First-principles data

When cubic Mn6IrNiN2 (manganese iridium nickel nitride) (Fm-3m, #225) is calculated with DFT (PBE), the lattice constant a is 7.724 Å, the density is 8.770 g/cm³ and the mean distance to the nearest neighbour is 2.091 Å.
We ran DFT (r2SCAN) on Sn (Ia-3) and found that its density is 6.128 g/cm³, its mean distance to the nearest neighbour is 2.839 Å, its lattice constant a is 8.014 Å and its mean distance from the Sn site to its 4 nearest neighbours is 2.869 Å. Experimentally, Sn (β (white), I41/amd) has a density of 7290 kg/m³ (293 K).
When monoclinic Ge4ScBi3Te10 (Pm, #6) (ε_biax = +0.75% in the (001) plane) is calculated with DFT (r2SCAN), the lattice constant a is 9.757 Å, the lattice constant b is 6.072 Å, the lattice constant c is 10.05 Å, the density is 6.251 g/cm³, the mean distance to the nearest neighbour is 2.842 Å and the shortest distance from Bi to its first shell of neighbours is 2.916 Å.
We ran DFT (LDA) on orthorhombic B4N3As (Imm2, #44) (remark: doubtful: it includes the strain energy of another functional's geometry) and found that its energy of formation is -0.4 eV per atom.